Computed values

## Mg<sub>2</sub>BaSe<sub>3</sub> (Immm, #71)
r2SCAN+rVV10 results
average Ba vibrational frequency ω<sub>av</sub>: 73 cm-1
average Mg vibrational frequency ω<sub>av</sub>: 228 cm-1
average Se vibrational frequency ω<sub>av</sub>: 125 cm-1

## Zn<sub>2</sub>TeO<sub>3</sub>F<sub>2</sub> (Pnma, #62)
r2SCAN results
average Zn vibrational frequency ω<sub>av</sub>: 176 cm-1
average Te vibrational frequency ω<sub>av</sub>: 190 cm-1
average O vibrational frequency ω<sub>av</sub>: 439 cm-1
average F vibrational frequency ω<sub>av</sub>: 255 cm-1

## Bi2OS2 (P4/nmm)
r2SCAN+rVV10 results
average Bi vibrational frequency ω<sub>av</sub>: 86 cm-1
average O vibrational frequency ω<sub>av</sub>: 358 cm-1
average S vibrational frequency ω<sub>av</sub>: 188 cm-1

## YB2C2 (P4/mbm)
r2SCAN results
average Y vibrational frequency ω<sub>av</sub>: 161 cm-1
average B vibrational frequency ω<sub>av</sub>: 712 cm-1
average C vibrational frequency ω<sub>av</sub>: 690 cm-1

## Cs3W2Cl9 (P63/mmc)
r2SCAN+U+rVV10 results
average Cs vibrational frequency ω<sub>av</sub>: 57 cm-1
average W vibrational frequency ω<sub>av</sub>: 124 cm-1
average Cl vibrational frequency ω<sub>av</sub>: 178 cm-1

## SrAl4O7 (Pmn21)
r2SCAN results
average Sr vibrational frequency ω<sub>av</sub>: 93 cm-1
average Al vibrational frequency ω<sub>av</sub>: 486 cm-1
average O vibrational frequency ω<sub>av</sub>: 489 cm-1

## CdZnCo2F8 (Cmmm)
r2SCAN+U results
average Cd vibrational frequency ω<sub>av</sub>: 141 cm-1
average Zn vibrational frequency ω<sub>av</sub>: 186 cm-1
average Co vibrational frequency ω<sub>av</sub>: 216 cm-1
average F vibrational frequency ω<sub>av</sub>: 281 cm-1

## MoO<sub>3</sub> (P6<sub>3</sub>, #173)
r2SCAN results
average Mo vibrational frequency ω<sub>av</sub>: 271 cm-1
average O vibrational frequency ω<sub>av</sub>: 460 cm-1

## GaCo<sub>3</sub>Mn<sub>2</sub> (P-3m1, #164)
r2SCAN results
average Mn vibrational frequency ω<sub>av</sub>: 235 cm-1
average Co vibrational frequency ω<sub>av</sub>: 217 cm-1
average Ga vibrational frequency ω<sub>av</sub>: 192 cm-1

## spinel Cr<sub>2</sub>CdSe<sub>4</sub>
r2SCAN results
average Cd vibrational frequency ω<sub>av</sub>: 106 cm-1
average Cr vibrational frequency ω<sub>av</sub>: 222 cm-1
average Se vibrational frequency ω<sub>av</sub>: 159 cm-1

## NdCrGe3 (P63/mmc)
r2SCAN results
average Nd vibrational frequency ω<sub>av</sub>: 93 cm-1
average Cr vibrational frequency ω<sub>av</sub>: 198 cm-1
average Ge vibrational frequency ω<sub>av</sub>: 160 cm-1

## ZrScAgS<sub>4</sub> (Imma, #74)
r2SCAN results
average Ag vibrational frequency ω<sub>av</sub>: 84 cm-1
average Sc vibrational frequency ω<sub>av</sub>: 202 cm-1
average Zr vibrational frequency ω<sub>av</sub>: 146 cm-1
average S vibrational frequency ω<sub>av</sub>: 245 cm-1